| Compound | Symmetry | Case | Theory | Result |
|---|---|---|---|---|
| tetragonal CoPtSi₄ | P4/mmm | at 12 gigapascals | PBEsol | (ρλ)_c 16.66 10⁻¹⁶ Ω m² |
| rhombohedral Ag₂In | R3m | - | PBEsol | (ρλ)_c 10.39 10⁻¹⁶ Ω m² |
| hexagonal Ba₂Zn₂SnAs | P6̄m2 | fixed Ba₂Au₂SnAs cell | PBEsol | (ρλ)_c 119.5 10⁻¹⁶ Ω m² |
| tetragonal PdNiGe | P4/nmm | uniaxially strained by -1% along [001] | PBEsol | (ρλ)_c 29.56 10⁻¹⁶ Ω m²; strain energy per atom 0.895 meV/atom; applied uniaxial stress (σ > 0 for tension) -2.219 GPa |